Computed values

r²SCAN predicts that an In atom (bonded to 4 O and 1 H; to 5 O without the defect; 1.87 Å from the defect) at interstitial H (charge -1; as H on metal; nearest metals Zn at 1.7 Å, In at 1.9 Å, Zn at 2.7 Å, Zn at 2.8 Å and Zn at 3.0 Å) in amorphous oxide of In and Zn in the atomic ratio 1:5 (remark: not checked against measurements; a learned potential made the glass; usually not the lowest form at this charge; includes a lasting rearrangement of the glass; without the cell's charged background, about 0.2 eV higher per unit of positive charge; with the core hole its sign may differ) has an initial-state chemical shift of the In 1s binding energy from its mean in the defect-free film of 0.05 eV and an initial-state indium 1s core-electron binding energy minus that of the same atom without the defect of -0.21 eV.
r²SCAN predicts that an In atom (neighbours O at 2.03, 2.12, 2.27, 2.34 and 2.53 Å; H at 1.80 Å; nearest metal Ga at 3.08 Å; 1.8 Å from the defect) at an O vacancy with one H 3.5 Å away (charge -1; as H on metal; the missing O was bonded to 2 In and 1 Zn; the metals nearest to the vacant site are In at 1.6 Å, Zn at 1.7 Å, Zn at 1.8 Å, In at 3.6 Å and Zn at 4.0 Å) in a-InGaZnO (In:Ga:Zn = 2:1:2) (remark: not checked against measurements; a learned potential made the glass; metals trap two of the electrons, and in HSE06 such forms are almost never as stable as charge +1; without the cell's charged background, about 0.2 eV higher per unit of positive charge; with the core hole its sign may differ) has an initial-state chemical shift of the In 1s binding energy from its mean in the defect-free film of 0.29 eV and an initial-state indium 1s core-electron binding energy minus that of the same atom without the defect of 0.15 eV.
r²SCAN predicts that an In atom (with a share of the trapped electrons; neighbours O at 2.12, 2.14, 2.17 and 2.19 Å; nearest metal In at 3.05 Å; 2.12 Å from the defect) at an O vacancy (charge 0; the missing O was bonded to 2 In and 1 Zn; nearest metals In at 1.2 Å, In at 2.1 Å, Zn at 2.2 Å, Zn at 3.1 Å and In at 3.4 Å) in amorphous oxide of In and Zn in the atomic ratio 5:1 (remark: not checked against measurements; a learned potential made the glass; with the core hole its sign may differ) has an initial-state chemical shift of the In 1s binding energy from its mean in the defect-free film of 0.40 eV and an initial-state indium 1s core-electron binding energy minus that of the same atom without the defect of 0.52 eV.
r²SCAN gives an In atom (bonded to 5 O; 3.64 Å from the defect) at interstitial H (charge -1; as a hydroxyl; nearest metals In at 2.5 Å, In at 2.6 Å, In at 2.7 Å, In at 2.8 Å and In at 2.9 Å) in amorphous In₂O₃ (remark: not checked against measurements; a learned potential made the glass; it may ionize in a larger cell; metals trap two of the electrons, and in HSE06 such forms are almost never as stable as charge +1; includes a lasting rearrangement of the glass; without the cell's charged background, about 0.2 eV higher per unit of positive charge; with the core hole its sign may differ) an initial-state chemical shift of the In 1s binding energy from its mean in the defect-free film of -0.04 eV and an initial-state indium 1s core-electron binding energy minus that of the same atom without the defect of 0.08 eV.
r²SCAN predicts that an In atom (bonded to 6 O; 2.88 Å from the defect) at interstitial H (charge +1; as a hydroxyl; nearest metals Zn at 2.3 Å, Zn at 2.4 Å, In at 2.6 Å, In at 2.8 Å and In at 2.9 Å) in amorphous oxide of In and Zn in the atomic ratio 1:3 (remark: not checked against measurements; a learned potential made the glass; without the cell's charged background, about 0.2 eV higher per unit of positive charge; with the core hole its sign may differ) has an initial-state chemical shift of the In 1s binding energy from its mean in the defect-free film of 0.01 eV and an initial-state indium 1s core-electron binding energy minus that of the same atom without the defect of 0.34 eV.
r²SCAN gives an In atom (bonded to 5 O; to 6 O without the defect; 2.17 Å from the defect) at an O vacancy (charge +2; the missing O was bonded to 1 In and 3 Zn; nearest metals Zn at 2.2 Å, In at 2.2 Å, Zn at 2.3 Å, Zn at 2.3 Å and In at 2.8 Å) in a-InGaZnO (In:Ga:Zn = 5:1:3) (remark: not checked against measurements; a learned potential made the glass; without the cell's charged background, about 0.2 eV higher per unit of positive charge; with the core hole its sign may differ) an initial-state chemical shift of the In 1s binding energy from its mean in the defect-free film of 0.35 eV and an initial-state indium 1s core-electron binding energy minus that of the same atom without the defect of 0.44 eV.
r²SCAN predicts that an In atom (bonded to 5 O; 2.93 Å from the defect) at interstitial H (charge -1; as a hydroxyl; nearest metals Ga at 2.4 Å, Ga at 2.5 Å, Ga at 2.5 Å, In at 2.9 Å and Ga at 3.2 Å) in amorphous In-Ga oxide (In:Ga = 1:2) (remark: not checked against measurements; a learned potential made the glass; metals trap two of the electrons, and in HSE06 such forms are almost never as stable as charge +1; without the cell's charged background, about 0.2 eV higher per unit of positive charge; with the core hole its sign may differ) has an initial-state chemical shift of the In 1s binding energy from its mean in the defect-free film of 0.28 eV and an initial-state indium 1s core-electron binding energy minus that of the same atom without the defect of -0.25 eV.
r²SCAN predicts that an In atom (with a share of the trapped electrons; neighbours O at 2.10, 2.13, 2.18 and 2.47 Å; H at 2.29 Å; nearest metal In at 3.18 Å; 1.85 Å from the defect) at an O vacancy holding one H (charge -1; as H on metal; the missing O was bonded to 4 In; nearest metals In at 1.9 Å, In at 1.9 Å, In at 2.2 Å, In at 2.7 Å and In at 3.9 Å) in amorphous In-Ga-Zn oxide (In:Ga:Zn = 4:1:1) (remark: not checked against measurements; a learned potential made the glass; it may ionize in a larger cell; metals trap two of the electrons, and in HSE06 such forms are almost never as stable as charge +1; without the cell's charged background, about 0.2 eV higher per unit of positive charge; with the core hole its sign may differ) has an initial-state chemical shift of the In 1s binding energy from its mean in the defect-free film of 0.42 eV and an initial-state indium 1s core-electron binding energy minus that of the same atom without the defect of 0.56 eV.
r²SCAN gives an In atom (bonded to 5 O; 4.00 Å from the defect) at an O vacancy (charge 0; the missing O was bonded to 2 In and 2 Zn; nearest metals Zn at 1.5 Å, In at 1.9 Å, In at 2.3 Å, Zn at 2.3 Å and Zn at 3.5 Å) in a-InGaZnO (In:Ga:Zn = 3:1:1) (remark: not checked against measurements; a learned potential made the glass; it may ionize in a larger cell; with the core hole its sign may differ) an initial-state chemical shift of the In 1s binding energy from its mean in the defect-free film of 0.25 eV and an initial-state indium 1s core-electron binding energy minus that of the same atom without the defect of -0.06 eV.
r²SCAN gives an In atom (bonded to 5 O; 3.43 Å from the defect) at an O vacancy holding two H (charge 0; as two H on metals; the missing O was bonded to 2 Ga and 1 Zn; nearest metals Ga at 1.6 Å, Ga at 2.1 Å, Zn at 2.1 Å, Ga at 3.2 Å and In at 3.5 Å) in amorphous In-Ga-Zn oxide (In:Ga:Zn = 10:1:1) (remark: not checked against measurements; a learned potential made the glass; includes a lasting rearrangement of the glass; with the core hole its sign may differ) an initial-state chemical shift of the In 1s binding energy from its mean in the defect-free film of 0.03 eV and an initial-state indium 1s core-electron binding energy minus that of the same atom without the defect of 0.20 eV.
r²SCAN gives an In atom (bonded to 6 O; 2.59 Å from the defect) at interstitial H (charge +1; as a hydroxyl; nearest metals In at 2.6 Å, In at 2.6 Å, In at 2.8 Å, Zn at 2.9 Å and Zn at 3.1 Å) in amorphous oxide of In and Zn in the atomic ratio 1:1 (remark: not checked against measurements; a learned potential made the glass; without the cell's charged background, about 0.2 eV higher per unit of positive charge; with the core hole its sign may differ) an initial-state chemical shift of the In 1s binding energy from its mean in the defect-free film of -0.07 eV and an initial-state indium 1s core-electron binding energy minus that of the same atom without the defect of 0.04 eV.
r²SCAN predicts that an In atom (bonded to 5 O; 3.64 Å from the defect) at interstitial H (charge +1; as a hydroxyl; nearest metals Zn at 2.3 Å, Zn at 2.4 Å, Zn at 2.5 Å, Ga at 2.6 Å and In at 2.9 Å) in InGaZnO₄ (amorphous, quench rate = 3 K/ps) (remark: not checked against measurements; a learned potential made the glass; includes a lasting rearrangement of the glass; without the cell's charged background, about 0.2 eV higher per unit of positive charge; with the core hole its sign may differ) has an initial-state chemical shift of the In 1s binding energy from its mean in the defect-free film of 0.00 eV and an initial-state indium 1s core-electron binding energy minus that of the same atom without the defect of 0.00 eV.
r²SCAN gives an In atom (with a share of the trapped electrons; neighbours O at 2.17, 2.24, 2.27, 2.28 and 2.42 Å; nearest metal Zn at 2.87 Å; 4.22 Å from the defect) at interstitial H (charge -1; as a hydroxyl; nearest metals Zn at 2.3 Å, Zn at 2.4 Å, Ga at 2.7 Å, Zn at 2.9 Å and Ga at 3.0 Å) in a-InGaZnO (In:Ga:Zn = 2:1:3) (remark: not checked against measurements; a learned potential made the glass; it may ionize in a larger cell; metals trap two of the electrons, and in HSE06 such forms are almost never as stable as charge +1; without the cell's charged background, about 0.2 eV higher per unit of positive charge; with the core hole its sign may differ) an initial-state chemical shift of the In 1s binding energy from its mean in the defect-free film of -0.04 eV and an initial-state indium 1s core-electron binding energy minus that of the same atom without the defect of 0.31 eV.
r²SCAN predicts that an In atom (bonded to 5 O; 3.54 Å from the defect) at interstitial H (charge -1; as H on metal; nearest metals In at 1.7 Å, In at 2.0 Å, In at 3.0 Å, In at 3.3 Å and In at 3.4 Å) in amorphous oxide of In and Ga in the atomic ratio 3:1 (remark: not checked against measurements; a learned potential made the glass; usually not the lowest form at this charge; without the cell's charged background, about 0.2 eV higher per unit of positive charge; with the core hole its sign may differ) has an initial-state chemical shift of the In 1s binding energy from its mean in the defect-free film of 0.42 eV and an initial-state indium 1s core-electron binding energy minus that of the same atom without the defect of -0.12 eV.
r²SCAN predicts that an In atom (bonded to 5 O; to 6 O without the defect; 2.41 Å from the defect) at an O vacancy holding one H (charge +1; as H on metal; the missing O was bonded to 3 In and 1 Zn; nearest metals In at 2.3 Å, In at 2.4 Å, In at 2.4 Å, Zn at 2.7 Å and In at 2.9 Å) in amorphous In-Zn oxide (In:Zn = 2:1) (remark: not checked against measurements; a learned potential made the glass; the structure isn't a minimum in HSE06; includes a lasting rearrangement of the glass; without the cell's charged background, about 0.2 eV higher per unit of positive charge; with the core hole its sign may differ) has an initial-state chemical shift of the In 1s binding energy from its mean in the defect-free film of 0.38 eV and an initial-state indium 1s core-electron binding energy minus that of the same atom without the defect of 0.10 eV.
r²SCAN gives an In atom (bonded to 6 O; 3.40 Å from the defect) at an O vacancy (charge +2; the missing O was bonded to 4 Zn; nearest metals Zn at 2.5 Å, Zn at 2.6 Å, Zn at 2.6 Å, Zn at 2.9 Å and Zn at 3.0 Å) in amorphous In-Ga-Zn oxide (In:Ga:Zn = 5:1:6) (remark: not checked against measurements; a learned potential made the glass; without the cell's charged background, about 0.2 eV higher per unit of positive charge; with the core hole its sign may differ) an initial-state chemical shift of the In 1s binding energy from its mean in the defect-free film of 0.29 eV and an initial-state indium 1s core-electron binding energy minus that of the same atom without the defect of -0.15 eV.
r²SCAN gives an In atom (bonded to 5 O; 3.41 Å from the defect) at an O vacancy holding one H (charge +1; as H on metal; the missing O was bonded to 2 In and 2 Ga; nearest metals Ga at 1.9 Å, Ga at 2.4 Å, In at 2.4 Å, In at 2.8 Å and In at 3.4 Å) in a-InGaZnO (In:Ga:Zn = 2:3:1) (remark: not checked against measurements; a learned potential made the glass; without the cell's charged background, about 0.2 eV higher per unit of positive charge; with the core hole its sign may differ) an initial-state chemical shift of the In 1s binding energy from its mean in the defect-free film of -0.34 eV and an initial-state indium 1s core-electron binding energy minus that of the same atom without the defect of -0.01 eV.
r²SCAN predicts that an In atom (bonded to 6 O; to 7 O without the defect; 3.69 Å from the defect) at interstitial H (charge -1; as a hydroxyl; nearest metals Zn at 2.6 Å, In at 2.8 Å, Ga at 2.8 Å, In at 2.8 Å and Zn at 2.9 Å) in a-InGaZnO (In:Ga:Zn = 3:1:2) (remark: not checked against measurements; a learned potential made the glass; it may ionize in a larger cell; metals trap two of the electrons, and in HSE06 such forms are almost never as stable as charge +1; without the cell's charged background, about 0.2 eV higher per unit of positive charge; with the core hole its sign may differ) has an initial-state chemical shift of the In 1s binding energy from its mean in the defect-free film of 0.26 eV and an initial-state indium 1s core-electron binding energy minus that of the same atom without the defect of 0.14 eV.
r²SCAN gives an In atom (bonded to 6 O; 3.04 Å from the defect) at interstitial H (charge +1; as a hydroxyl; nearest metals In at 2.6 Å, In at 2.6 Å, Ga at 2.6 Å, Ga at 2.7 Å and In at 3.0 Å) in a-InGaZnO (In:Ga:Zn = 3:2:1) (remark: not checked against measurements; a learned potential made the glass; without the cell's charged background, about 0.2 eV higher per unit of positive charge; with the core hole its sign may differ) an initial-state chemical shift of the In 1s binding energy from its mean in the defect-free film of -0.14 eV and an initial-state indium 1s core-electron binding energy minus that of the same atom without the defect of 0.10 eV.
r²SCAN predicts that an In atom (bonded to 5 O; 3.51 Å from the defect) at interstitial H (charge +1; as a hydroxyl; nearest metals Zn at 2.3 Å, Zn at 2.4 Å, Ga at 2.8 Å, Zn at 3.1 Å and Ga at 3.2 Å) in amorphous In-Ga-Zn oxide (In:Ga:Zn = 1:1:2) (remark: not checked against measurements; a learned potential made the glass; without the cell's charged background, about 0.2 eV higher per unit of positive charge; with the core hole its sign may differ) has an initial-state chemical shift of the In 1s binding energy from its mean in the defect-free film of 0.62 eV and an initial-state indium 1s core-electron binding energy minus that of the same atom without the defect of -0.02 eV.
r²SCAN predicts that an In atom (bonded to 6 O; 3.54 Å from the defect) at an O vacancy holding two H (charge +2; as one H on metal and a hydroxyl; the missing O was bonded to 2 In and 1 Ga; nearest metals Ga at 1.8 Å, In at 2.3 Å, In at 2.9 Å, In at 3.7 Å and Ga at 3.7 Å) in amorphous oxide of In and Ga in the atomic ratio 1:1 (remark: not checked against measurements; a learned potential made the glass; without the cell's charged background, about 0.2 eV higher per unit of positive charge; with the core hole its sign may differ) has an initial-state chemical shift of the In 1s binding energy from its mean in the defect-free film of 0.24 eV and an initial-state indium 1s core-electron binding energy minus that of the same atom without the defect of 0.03 eV.
r²SCAN predicts that an In atom (bonded to 5 O; 3.53 Å from the defect) at an O vacancy (charge 0; the missing O was bonded to 2 In and 2 Zn; nearest metals In at 1.5 Å, Zn at 1.9 Å, Zn at 2.4 Å, In at 2.5 Å and Zn at 2.9 Å) in amorphous oxide of In and Zn in the atomic ratio 1:2 (remark: not checked against measurements; a learned potential made the glass; includes a lasting rearrangement of the glass; with the core hole its sign may differ) has an initial-state chemical shift of the In 1s binding energy from its mean in the defect-free film of -0.24 eV and an initial-state indium 1s core-electron binding energy minus that of the same atom without the defect of -0.02 eV.
r²SCAN gives an In atom (bonded to 6 O; 3.83 Å from the defect) at an O vacancy with one H 2.8 Å away (charge -1; as H on metal; the missing O was bonded to 3 In; the metals nearest to the vacant site are In at 1.9 Å, In at 2.0 Å, In at 2.5 Å, In at 3.1 Å and In at 3.2 Å) in amorphous In-Ga-Zn oxide (In:Ga:Zn = 4:2:3) (remark: not checked against measurements; a learned potential made the glass; metals trap two of the electrons, and in HSE06 such forms are almost never as stable as charge +1; without the cell's charged background, about 0.2 eV higher per unit of positive charge; with the core hole its sign may differ) an initial-state chemical shift of the In 1s binding energy from its mean in the defect-free film of 0.04 eV and an initial-state indium 1s core-electron binding energy minus that of the same atom without the defect of -0.07 eV.
r²SCAN gives an In atom (bonded to 6 O; 3.89 Å from the defect) at an O vacancy (charge +2; the missing O was bonded to 2 In and 1 Ga; nearest metals In at 2.2 Å, In at 2.2 Å, Ga at 2.9 Å, In at 3.1 Å and Ga at 3.2 Å) in amorphous oxide of In and Ga in the atomic ratio 2:1 (remark: not checked against measurements; a learned potential made the glass; without the cell's charged background, about 0.2 eV higher per unit of positive charge; with the core hole its sign may differ) an initial-state chemical shift of the In 1s binding energy from its mean in the defect-free film of 0.42 eV and an initial-state indium 1s core-electron binding energy minus that of the same atom without the defect of 0.04 eV.